Simulation summary

Sn in Si(001) at +3.8% strain under Sb at Δμ = −0.39 eV; r2SCAN; specific surface energy: 0.665 J/m²; clearing chemical potential: -1.16 eV; average surface stress τ_avg: 0.265 N/m; distance to the nearest phase boundary: 0.69 eV; seg. energy: -0.298 eV